[HSE06@PBE] trigonal Hg2MgS3(11-20) slab (space group P3m1), 4.1 Å thick layer: computed E_g = 2.75 eV
[GGA-PBEsol] rhombohedral N5Sc4Y (space group R-3m), C_N center (site 1 of 3), on 1 of 15 sublattice sites (remark: doubtful): total spin magnetic moment of the cell = 0.318 μB, highest spin moment of any atom = 0.086 μB
[r²SCAN] L12 Au3Ag (space group Pm-3m), neutral Au-on-Ag antisite, 32-atom cell: average nearest-neighbor outward relaxation at the defect site = 0.006 Å, maximum host-atom displacement = 0.006 Å
[PBE+D4] tetragonal bismuth oxyselenide(101) slab (space group I4/mmm), 3.7 Å thick layer: γ_surf = 0.61 J m⁻²
[HSE06@PBE] orthorhombic hafnia(001) slab (space group Pbca), 5.1 Å thick layer: conduction band minimum below the vacuum level = 3.63 eV; vs experiment: HfO2 (phase not stated): electron affinity 2.7 eV
[GGA-PBEsol] wurtzite aluminum arsenide(10-10) slab, 17.4 Å thick layer: γ_surf = 0.71 J m⁻²
[PBE+D3(BJ)] 6R-TaS2 (space group R3m): electronic density of states near the Fermi level (within about 0.2 eV) = 0.536 states/eV per atom
[RPBE] YRe2SiB (space group Cmcm): ΔE_f = -0.44 eV atom⁻¹